With scalar-relativistic LDA, we obtain for an isolated neutral Ga–Bi atom pair (most stable electronic state found, E = 0 for the dissociated atoms) (remark: not checked against measurements) an interaction energy (0.35 Å apart) of 8898.3 eV, an interaction energy (0.4 Å apart) of 6139.1 eV, an interaction energy (0.45 Å apart) of 4346.0 eV, an interaction energy (0.5 Å apart) of 3104.8 eV, an interaction energy (0.6 Å apart) of 1645.8 eV and an interaction energy (0.7 Å apart) of 939.2 eV. With DFT-r2SCAN, we obtain for the R3m phase of InGaZnO$_4$ with fluorine impurities occupying 1.56% of the oxygen lattice sites (7.7×10²⁰ per cm³) (crystal with Ga and Zn in separate layers, periodic array of neutral dopants, site beside 1 Ga and 3 Zn, at the undoped r2SCAN lattice, site symmetry 3m, no spin-orbit coupling) (remark: not checked against measurements; another form is close in energy, and other methods may prefer it) a number of free electrons per dopant of 1. With r2SCAN+rVV10, we obtain for the reaction Cd(CH3)2* → Cd vacancy + Cd(CH3)2(g) at a top Cd atom (originally bonded to 7 F) on CdF2(111) (1.50 nm² cell) (remark: not checked against measurements; a state may be metastable) a desorption energy of the etch product of 1.16 eV. With rev-vdW-DF2, we obtain for MgCp2 adsorbed on bare Mo(110) (adsorbed as the whole molecule, 0.89 per square nanometre) (remark: partly dissociated, with a bond stretched by over 18%) a shortest bond from adsorbate Mg to surface Mo of 2.80 Å. Calculations on a Ga atom (neighbours O at 1.81, 1.83 and 1.88 Å; H at 1.65 Å; nearest metal Ga at 3.11 Å; 1.65 Å from the defect) at an O vacancy holding one H (charge +1; as H on metal; the missing O was bonded to 3 In and 1 Ga; nearest metals Ga at 1.9 Å, In at 2.2 Å, In at 2.4 Å, In at 2.6 Å and Zn at 3.3 Å) in amorphous InGaZnO4 of low density (5.53 g/cm³) with HSE06 on r2SCAN geometries (remark: such values missed their lab check; a learned potential made the glass; includes a lasting rearrangement of the glass) yield a quadrupole coupling C_Q of ⁷¹Ga of -15.5 MHz and a field-gradient asymmetry η of 0.33. With HSE06-D3(BJ)//r2SCAN+rVV10 with a ωB97M-V cluster correction, we obtain for the reaction Cl* + H* → HCl(g) (recombinative desorption) at the two atoms of one dimer (Si-Cl and Si-H) on otherwise H-covered Si(001)-2×1, calculated in a cell of four dimers (in-plane supercell area 1.18 nm²) (remark: not checked against measurements) a reaction energy (to the separated products) of 3.12 eV. Calculations on the reaction CHNC(CH3)NC* + O* → CNC(CH3)NC* + OH* on Ru(0001) with harmonic transition-state theory on optB88-vdW//rev-vdW-DF2 (remark: the same calculation in rev-vdW-DF2 missed its lab check on barriers) yield a log10 of the forward rate constant in s⁻¹ (200 °C, per site at unit coverages) of -4.0, a log10 of the forward rate constant in s⁻¹ (300 °C, per site at unit coverages) of -1.0, a log10 of the forward rate constant in s⁻¹ (400 °C, per site at unit coverages) of 1.1 and a log10 of the backward rate constant in s⁻¹ (300 °C, per site at unit coverages) of 1.7. Calculations on the aqueous cleavage of the Ge-Ge bond of Ge(GeH3)(OH)2-GeH3 (a cluster model of germanium) by HF2⁻ (3 further explicit waters, etchant at 1 mol/L, associative path) with ωB97M-V/C-PCM//B3LYP-D4 (remark: this method missed its lab check; the change with temperature is unreliable; a lower path may exist; ωB97M-V's barriers for Ge and SiGe are far above those from measured etch rates) yield a log10 of the Eyring rate per bond in s⁻¹ (80 °C, 1 mol/L of etchant) of -7.6. With one-shot HSE06 on r2SCAN+rVV10 orbitals and geometries, we obtain for a free-standing (101) film of 8 cation layers cut from polar orthorhombic (Pca21) ZrO2 (polar axis c, 1×2 cell, with 1 × (O²⁻ added on the positive face and O²⁻ taken off on the negative face) per 74 Å² cell) (remark: this method missed its lab check; the k-mesh can miss a band edge) an ionisation energy (from the bulk band edge, polarization's positive face) of 7.58 eV and an ionisation energy (from the bulk band edge, polarization's negative face) of 7.17 eV. With DFT-r2SCAN, we obtain for a Ga atom (bonded to 4 O; 3.27 Å from the defect) at interstitial H (charge -1; as H on metal; nearest metals In at 1.7 Å, Ga at 2.5 Å, Ga at 2.6 Å, Ga at 3.3 Å and Ga at 3.3 Å) in amorphous In-Ga-Zn oxide (In:Ga:Zn = 2:2:1) (remark: such values missed their lab check; a learned potential made the glass; the structure isn't a minimum in HSE06; usually not the lowest form at this charge) a quadrupole coupling C_Q of ⁷¹Ga of 12.6 MHz and a field-gradient asymmetry η of 0.79. Calculations on the gas-phase ion-pair formation e⁻ + GaMe3(NMe3) → GaMe2(NMe3)⁺ + CH3⁻ + e⁻ with r2SCAN-D4//ωB97X-D3(BJ) (remark: not checked against measurements) yield a thermochemical threshold energy at 0 K of 8.01 eV. With ωB97M-V/SMD//B3LYP-D4, we obtain for the Ti–O bond-breaking reaction in the etching of TiO$_2$ by aqueous HF$_2$⁻ with NH$_4$⁺, modeled by the Ti(OH)$_3$-OTi(OH)$_3$ cluster (with 3 extra waters treated explicitly, 1 mol L⁻¹ preassembled etchant, metal first coordinates the incoming group) (remark: this method missed its lab check; the metal has fewer neighbors than in many solids, so may react far more easily than its film; the metal may hold too few waters; ωB97M-V's barriers on metals are below measured ones; forms with a further bridge, which can be much lower, were left out) a Gibbs energy barrier at 25 °C (largest rise from the reactants or any minimum reached first) of 53.2 kJ/mol and a log10 of the Eyring rate per bond in s⁻¹ (25 °C, 1 mol/L of preassociated etchant) of 3.5. With HSE06-D3(BJ)//r2SCAN+rVV10, we obtain for the etch step (*O)3Si(OH) + HF(g) + HF(g) → (*O)3SiF + HF(g) + H2O(g) (HF replacing OH, with a second HF as the proton's relay) on α-cristobalite SiO2(101) with 4.9 single silanols per nm² (1.63 nm² cell) (remark: r2SCAN+rVV10 missed its lab check on barriers) an activation barrier (from the adsorbed state) of 0.90 eV, a transition-state energy (relative to the separated reactants) of -0.20 eV, a reverse barrier (from the adsorbed products) of 1.44 eV and an overall barrier (largest rise from any state to a later one, desorption included) of 1.33 eV. With r2SCAN+rVV10, we obtain for a freestanding HfO$_2$ membrane with (111) faces and 5 cation layers, derived from the polar oIII polymorph (Pca2_1) (P ∥ c, 4 HF(ads) per face, 45 Å² cell) (remark: not checked against measurements) a mean bond length of F bound to 1 cation (at the polarization's negative face) of 1.96 Å, a mean Bader charge of F bound to 1 cation (at the polarization's negative face) of -0.73 e, a mean bond length of F bound to 2 cations (at the polarization's negative face) of 2.11 Å, a mean Bader charge of F bound to 2 cations (at the polarization's negative face) of -0.75 e, a mean bond length of O bound to 3 cations (at the polarization's negative face) of 2.09 Å and a mean Bader charge of O bound to 3 cations (at the polarization's negative face) of -1.30 e. With RPBE-D3//r2SCAN+rVV10, we obtain for atomic F adsorbed on GaN(0001), with H on three in four of the top Ga atoms (coverage 0.95 per nm², reacted: on 1 Ga, H2 came loose from the slab, and in the surface 2 Ga-H bonds opened and 1 H-H bond formed) (remark: not checked against measurements; the slab has an unscreened polarization field; other products may be lower) a reactive adsorption energy from the gas (negative if exothermic) of -3.32 eV. Calculations on acetic acid adsorbed on W(110), with half a layer of O in threefold hollows (2×1) (coverage 0.88 per nm², intact) with r2SCAN+rVV10 (remark: not checked against measurements) yield an adsorption energy (negative if bound) of -1.34 eV. Calculations on the gas-phase dissociative ionization e⁻ + Ru(dmbd)(CO)3 → Ru(dmbd)(CO)2 + CO⁺ + 2 e⁻ (dmbd: 2,3-dimethylbutadiene) with B2GP-PLYP-D3(BJ)//ωB97X-D3(BJ) (remark: not checked against measurements) yield a thermochemical threshold energy at 0 K of 15.90 eV. With B2GP-PLYP-D3(BJ)//ωB97X-D3(BJ), we obtain for gaseous VO(OMe) (name: methoxooxovanadium) (remark: not checked against measurements; spin-contaminated) a vertical ionization energy of 8.29 eV. Calculations on the reaction SiClF* → SiCl* + F* on Si-terminated C54-TiSi2(111) precovered with 17.6 Si per nm² (1.36 nm² cell) with optB88-vdW//rev-vdW-DF2 (remark: the same calculation in rev-vdW-DF2 missed its lab check on clean surfaces' barriers; the layer has a lower arrangement that the search missed; the surface itself rearranges; the layer rearranges into a lower form than its reference; the search may have missed a lower arrangement of the layer) yield an energy of the transition state less that on the clean surface, both relative to the gas of -0.87 eV. With DFT-r2SCAN, we obtain for Pca2₁ HfO$_2$ with 6.25% Si on the cation sites ((111) film, ε$_{xx}$ = ε$_{yy}$ = -1%, single SQS cell (Hf$_{30}$Si$_2$O$_{64}$)) (remark: not checked against measurements) a lattice constant a of 5.282 Å, a lattice constant b of 4.983 Å and a lattice constant c of 5.026 Å. With RPBE on rescaled r2SCAN geometries, we obtain for a freestanding 0.88-nm-thick (111)-oriented thin film of elemental rhodium [Fm-3m] (4 monolayers) a density of states at the Fermi level of 1.70 states/(eV atom). With a collision-limit estimate on CCSD(T)//PBE0-D3(BJ), we obtain for the gas-phase reaction MoCl5 → MoCl4 + Cl (remark: not checked against measurements) a log10 of an upper bound on the high-pressure rate constant in s⁻¹ (200 °C) of -2.4, a log10 of an upper bound on the high-pressure rate constant in s⁻¹ (300 °C) of 0.9 and a log10 of an upper bound on the high-pressure rate constant in s⁻¹ (400 °C) of 3.2. With ωB97X-D3(BJ), we obtain for gaseous SbHMe⁻ (singlet, anion of: hydrido(methyl)antimony) a Hirshfeld charge on the Sb atom of -0.59 e, a Hirshfeld charge on the lone H on the central Sb of -0.13 e and a Hirshfeld charge on the methyl ligand of -0.28 e. Calculations on the surface step CH$_2$* + O* → CH* + OH* on the (111) face of copper with harmonic transition-state theory on optB88-vdW//rev-vdW-DF2 (remark: the same calculation in rev-vdW-DF2 missed its lab check on barriers) yield a log10 of the forward rate constant in s⁻¹ (200 °C, per site at unit coverages) of 2.8, a log10 of the forward rate constant in s⁻¹ (300 °C, per site at unit coverages) of 4.5, a log10 of the forward rate constant in s⁻¹ (400 °C, per site at unit coverages) of 5.8 and a log10 of the backward rate constant in s⁻¹ (300 °C, per site at unit coverages) of 3.7.